Calculated properties

gas-phase protolysis CoCp(CO)2 + HI → CoI(CO)2 + CpH by r²SCAN-D4//ωB97X-D3(BJ) (remark: the same calculation in ωB97M-V missed its lab check on transition metals' reaction enthalpies) → reaction enthalpy ΔHr (298 K) 71.0 kJ/mol
amorphous InGaZnO4, O atom (bonded to 2 Ga and 1 Zn at 1.80 to 2.00 Å), no defects, quench #4 by r2SCAN meta-GGA (remark: such values missed their lab check; a learned potential made the glass) → ¹⁷O NMR quadrupolar coupling parameter C_Q 5.75 MHz, asymmetry parameter of the nuclear quadrupole interaction 0.26